## mercury (Hg) (P6/mmm), r2SCAN lattice parameters and atomic positions
r²SCAN + SOC + Boltzmann transport with a constant mean free path results
remark: the same calculation in r2SCAN missed its lab check; the lattice has imaginary phonons at 295 K in one or more functionals
ordinary weak-field Hall coefficient at 295 K (negative if electron-like) (field along a): -11.8 ×10⁻¹⁰ m³/C
ordinary weak-field Hall coefficient at 295 K (negative if electron-like) (field along c): -10.4 ×10⁻¹⁰ m³/C
ordinary weak-field Hall coefficient at 295 K (negative if electron-like) (averaged over directions): -11.3 ×10⁻¹⁰ m³/C

## Ru₂MgSc₃ (P4/mmm), r2SCAN lattice parameters and atomic positions
PBEsol + Boltzmann transport with a constant mean free path results
remark: the same calculation in r2SCAN missed its lab check
ordinary weak-field Hall coefficient at 295 K (negative if electron-like) (field along a): 3.63 ×10⁻¹⁰ m³/C
ordinary weak-field Hall coefficient at 295 K (negative if electron-like) (field along c): 0.605 ×10⁻¹⁰ m³/C
ordinary weak-field Hall coefficient at 295 K (negative if electron-like) (averaged over directions): 2.62 ×10⁻¹⁰ m³/C

## CuCa (P2₁/m), r2SCAN-optimized geometry with lattice parameters b < a < c
LAK + Boltzmann transport with a constant relaxation time results
remark: the same calculation in r2SCAN missed its lab check on Hall coefficients for a constant mean free path; so anisotropic that a polycrystal's value can lie far from the mean
ordinary weak-field Hall coefficient at 295 K (negative if electron-like) (averaged over directions): -2.74 ×10⁻¹⁰ m³/C

## C11b CuHf₂, r2SCAN lattice parameters and atomic positions
r²SCAN + Boltzmann transport with a constant relaxation time results
remark: this method missed its lab check on Hall coefficients for a constant mean free path; a component's sign depends on the scattering that is assumed
ordinary weak-field Hall coefficient at 295 K (negative if electron-like) (field along a): 6.00 ×10⁻¹⁰ m³/C
ordinary weak-field Hall coefficient at 295 K (negative if electron-like) (field along c): 0.431 ×10⁻¹⁰ m³/C
ordinary weak-field Hall coefficient at 295 K (negative if electron-like) (averaged over directions): 4.14 ×10⁻¹⁰ m³/C

## BiPd (P6₃/mmc), r2SCAN lattice parameters and atomic positions
HSE06 + Boltzmann transport with a constant mean free path results
remark: the same calculation in r2SCAN missed its lab check
ordinary weak-field Hall coefficient at 295 K (negative if electron-like) (field along a): -1.17 ×10⁻¹⁰ m³/C
ordinary weak-field Hall coefficient at 295 K (negative if electron-like) (field along c): -1.75 ×10⁻¹⁰ m³/C
ordinary weak-field Hall coefficient at 295 K (negative if electron-like) (averaged over directions): -1.36 ×10⁻¹⁰ m³/C

## SrCu2Sn2 (C2/m), r2SCAN structure, axes b < c < a
PBEsol + Boltzmann transport with a constant mean free path results
remark: the same calculation in r2SCAN missed its lab check
ordinary weak-field Hall coefficient at 295 K (negative if electron-like) (averaged over directions): 2.23 ×10⁻¹⁰ m³/C

## ZrRhGe (Pnma), r2SCAN structure, axes b < a < c
HSE06 + Boltzmann transport with a constant relaxation time results
remark: the same calculation in r2SCAN missed its lab check on Hall coefficients for a constant mean free path
ordinary weak-field Hall coefficient at 295 K (negative if electron-like) (field along a): -1.01 ×10⁻¹⁰ m³/C
ordinary weak-field Hall coefficient at 295 K (negative if electron-like) (field along b): 2.17 ×10⁻¹⁰ m³/C
ordinary weak-field Hall coefficient at 295 K (negative if electron-like) (field along c): 0.999 ×10⁻¹⁰ m³/C
ordinary weak-field Hall coefficient at 295 K (negative if electron-like) (averaged over directions): 0.720 ×10⁻¹⁰ m³/C

## NiWP₂ (P6₃/mmc), r2SCAN lattice parameters and atomic positions
r²SCAN + SOC + Boltzmann transport with a constant mean free path results
remark: the same calculation in r2SCAN missed its lab check
ordinary weak-field Hall coefficient at 295 K (negative if electron-like) (field along a): 2.99 ×10⁻¹⁰ m³/C
ordinary weak-field Hall coefficient at 295 K (negative if electron-like) (field along c): -11.8 ×10⁻¹⁰ m³/C
ordinary weak-field Hall coefficient at 295 K (negative if electron-like) (averaged over directions): -1.94 ×10⁻¹⁰ m³/C

## LuAuAl (P-62m), r2SCAN structure
r²SCAN + Boltzmann transport with a constant mean free path results
remark: this method missed its lab check; so anisotropic that a polycrystal's value can lie far from the mean
ordinary weak-field Hall coefficient at 295 K (negative if electron-like) (field along a): 1.81 ×10⁻¹⁰ m³/C
ordinary weak-field Hall coefficient at 295 K (negative if electron-like) (field along c): 9.88 ×10⁻¹⁰ m³/C
ordinary weak-field Hall coefficient at 295 K (negative if electron-like) (averaged over directions): 4.50 ×10⁻¹⁰ m³/C

## In₃Ir (P4₂/mnm), r2SCAN lattice parameters and atomic positions
r²SCAN + SOC + Boltzmann transport with a constant mean free path results
remark: the same calculation in r2SCAN missed its lab check; the mean Hall coefficient's sign depends on the scattering that is assumed
ordinary weak-field Hall coefficient at 295 K (negative if electron-like) (field along a): 11.5 ×10⁻¹⁰ m³/C
ordinary weak-field Hall coefficient at 295 K (negative if electron-like) (field along c): -20.9 ×10⁻¹⁰ m³/C
ordinary weak-field Hall coefficient at 295 K (negative if electron-like) (averaged over directions): 0.705 ×10⁻¹⁰ m³/C

## SnSc₃C (Pm3̄m), r2SCAN lattice parameters and atomic positions
r²SCAN + SOC + Boltzmann transport with a constant mean free path results
remark: the same calculation in r2SCAN missed its lab check
ordinary weak-field Hall coefficient at 295 K (negative if electron-like): -3.87 ×10⁻¹⁰ m³/C

## Ta₃Ge (I4̄), r2SCAN lattice parameters and atomic positions
r²SCAN + Boltzmann transport with a constant relaxation time results
remark: this method missed its lab check on Hall coefficients for a constant mean free path
ordinary weak-field Hall coefficient at 295 K (negative if electron-like) (field along a): 6.22 ×10⁻¹⁰ m³/C
ordinary weak-field Hall coefficient at 295 K (negative if electron-like) (field along c): 3.16 ×10⁻¹⁰ m³/C
ordinary weak-field Hall coefficient at 295 K (negative if electron-like) (averaged over directions): 5.20 ×10⁻¹⁰ m³/C

## OsSc₃C₄ (Immm), relaxed using the r2SCAN functional, a the shortest axis and c the longest
LAK + Boltzmann transport with a constant mean free path results
remark: the same calculation in r2SCAN missed its lab check; the mean Hall coefficient's sign depends on the scattering that is assumed; so anisotropic that a polycrystal's value can lie far from the mean
ordinary weak-field Hall coefficient at 295 K (negative if electron-like) (field along a): -1.78 ×10⁻¹⁰ m³/C
ordinary weak-field Hall coefficient at 295 K (negative if electron-like) (field along b): 3.11 ×10⁻¹⁰ m³/C
ordinary weak-field Hall coefficient at 295 K (negative if electron-like) (field along c): -2.47 ×10⁻¹⁰ m³/C
ordinary weak-field Hall coefficient at 295 K (negative if electron-like) (averaged over directions): -0.382 ×10⁻¹⁰ m³/C

## HgPd₅Se (P4/mmm), r2SCAN lattice parameters and atomic positions
r²SCAN + Boltzmann transport with a constant mean free path results
remark: this method missed its lab check; a component's sign depends on the scattering that is assumed
ordinary weak-field Hall coefficient at 295 K (negative if electron-like) (field along a): 6.76 ×10⁻¹⁰ m³/C
ordinary weak-field Hall coefficient at 295 K (negative if electron-like) (field along c): -1.99 ×10⁻¹⁰ m³/C
ordinary weak-field Hall coefficient at 295 K (negative if electron-like) (averaged over directions): 3.84 ×10⁻¹⁰ m³/C

## niobium monosulfide (NbS) (P6̄m2)
r²SCAN + Boltzmann transport with electron-phonon scattering results
remark: this method missed its lab check on Hall coefficients for a constant mean free path
ordinary weak-field Hall coefficient at 295 K (negative if electron-like) (field along a): -0.102 ×10⁻¹⁰ m³/C
ordinary weak-field Hall coefficient at 295 K (negative if electron-like) (field along c): -1.48 ×10⁻¹⁰ m³/C
ordinary weak-field Hall coefficient at 295 K (negative if electron-like) (averaged over directions): -0.562 ×10⁻¹⁰ m³/C
phonon-limited Hall mobility at 295 K (from the means over directions): 3.1 cm²/(V s)

## Ni₁₁Hf₉ (I4/m), r2SCAN lattice parameters and atomic positions
PBEsol + Boltzmann transport with a constant relaxation time results
remark: the same calculation in r2SCAN missed its lab check on Hall coefficients for a constant mean free path
ordinary weak-field Hall coefficient at 295 K (negative if electron-like) (field along a): 2.15 ×10⁻¹⁰ m³/C
ordinary weak-field Hall coefficient at 295 K (negative if electron-like) (field along c): 7.33 ×10⁻¹⁰ m³/C
ordinary weak-field Hall coefficient at 295 K (negative if electron-like) (averaged over directions): 3.88 ×10⁻¹⁰ m³/C

## IrLaSi (P2₁3), r2SCAN lattice parameters and atomic positions
r²SCAN + Boltzmann transport with a constant relaxation time results
remark: this method missed its lab check on Hall coefficients for a constant mean free path
ordinary weak-field Hall coefficient at 295 K (negative if electron-like): 8.47 ×10⁻¹⁰ m³/C

## triclinic IrTe2 (P-1), r2SCAN structure, axes a < b < c
HSE06 + Boltzmann transport with a constant relaxation time results
remark: the same calculation in r2SCAN missed its lab check on Hall coefficients for a constant mean free path; without dispersion, so weakly bound layers or chains may lie too far apart; the mean Hall coefficient's sign depends on the scattering that is assumed; so anisotropic that a polycrystal's value can lie far from the mean
ordinary weak-field Hall coefficient at 295 K (negative if electron-like) (averaged over directions): 0.361 ×10⁻¹⁰ m³/C

## ZrCo3B2 (R-3m), r2SCAN structure
HSE06 + Boltzmann transport with a constant mean free path results
remark: the same calculation in r2SCAN missed its lab check; so anisotropic that a polycrystal's value can lie far from the mean
ordinary weak-field Hall coefficient at 295 K (negative if electron-like) (field along a): 3.38 ×10⁻¹⁰ m³/C
ordinary weak-field Hall coefficient at 295 K (negative if electron-like) (field along c): -0.884 ×10⁻¹⁰ m³/C
ordinary weak-field Hall coefficient at 295 K (negative if electron-like) (averaged over directions): 1.96 ×10⁻¹⁰ m³/C

## Ga₃Rh (P4₂/mnm), r2SCAN lattice parameters and atomic positions
r²SCAN + SOC + Boltzmann transport with a constant relaxation time results
remark: the same calculation in r2SCAN missed its lab check on Hall coefficients for a constant mean free path; a component's sign depends on the scattering that is assumed
ordinary weak-field Hall coefficient at 295 K (negative if electron-like) (field along a): -0.997 ×10⁻¹⁰ m³/C
ordinary weak-field Hall coefficient at 295 K (negative if electron-like) (field along c): -37.7 ×10⁻¹⁰ m³/C
ordinary weak-field Hall coefficient at 295 K (negative if electron-like) (averaged over directions): -13.2 ×10⁻¹⁰ m³/C

## Hg₁₁K₃ (Immm), relaxed using the r2SCAN functional, a the shortest axis and c the longest
LAK + Boltzmann transport with a constant mean free path results
remark: the same calculation in r2SCAN missed its lab check; the mean Hall coefficient's sign depends on the scattering that is assumed
ordinary weak-field Hall coefficient at 295 K (negative if electron-like) (field along a): -5.16 ×10⁻¹⁰ m³/C
ordinary weak-field Hall coefficient at 295 K (negative if electron-like) (field along b): 6.48 ×10⁻¹⁰ m³/C
ordinary weak-field Hall coefficient at 295 K (negative if electron-like) (field along c): -4.93 ×10⁻¹⁰ m³/C
ordinary weak-field Hall coefficient at 295 K (negative if electron-like) (averaged over directions): -1.20 ×10⁻¹⁰ m³/C

## LaMgCu2 (P63/mmc), r2SCAN structure
r²SCAN + SOC + Boltzmann transport with a constant relaxation time results
remark: the same calculation in r2SCAN missed its lab check on Hall coefficients for a constant mean free path; so anisotropic that a polycrystal's value can lie far from the mean
ordinary weak-field Hall coefficient at 295 K (negative if electron-like) (field along a): 2.06 ×10⁻¹⁰ m³/C
ordinary weak-field Hall coefficient at 295 K (negative if electron-like) (field along c): 1.55 ×10⁻¹⁰ m³/C
ordinary weak-field Hall coefficient at 295 K (negative if electron-like) (averaged over directions): 1.89 ×10⁻¹⁰ m³/C

## LiYGa4 (P-6m2), r2SCAN structure
r²SCAN + SOC + Boltzmann transport with a constant relaxation time results
remark: the same calculation in r2SCAN missed its lab check on Hall coefficients for a constant mean free path; the mean Hall coefficient's sign depends on the scattering that is assumed
ordinary weak-field Hall coefficient at 295 K (negative if electron-like) (field along a): -2.42 ×10⁻¹⁰ m³/C
ordinary weak-field Hall coefficient at 295 K (negative if electron-like) (field along c): 83.7 ×10⁻¹⁰ m³/C
ordinary weak-field Hall coefficient at 295 K (negative if electron-like) (averaged over directions): 26.3 ×10⁻¹⁰ m³/C

## CuAu-type InMg, r2SCAN lattice parameters and atomic positions
r²SCAN + SOC + Boltzmann transport with a constant mean free path results
remark: the same calculation in r2SCAN missed its lab check; the mean Hall coefficient's sign depends on the scattering that is assumed
ordinary weak-field Hall coefficient at 295 K (negative if electron-like) (field along a): -0.403 ×10⁻¹⁰ m³/C
ordinary weak-field Hall coefficient at 295 K (negative if electron-like) (field along c): 0.019 ×10⁻¹⁰ m³/C
ordinary weak-field Hall coefficient at 295 K (negative if electron-like) (averaged over directions): -0.262 ×10⁻¹⁰ m³/C